{"formula": "near-interface Ge dangling bond with three Ge back-bonds at GeO2/Ge(001)", "case": "0.9 Å into the Ge from interface 1, total charge -1, reaction: Ge-H + H in a bond of the channel → bare Ge + H2", "xc": "hybrid DFT (HSE06)", "remark": "one path at one site in one model; the bonds that change differ from those named; not checked against measurements", "energy of the initial state relative to the neutral dangling bond alone, H2 in the gas and an electron at the conduction edge of Ge [eV]": 0.60, "energy of the transition state relative to the neutral dangling bond alone, H2 in the gas and an electron at the conduction edge of Ge [eV]": 1.16, "energy of the final state relative to the neutral dangling bond alone, H2 in the gas and an electron at the conduction edge of Ge [eV]": -0.51}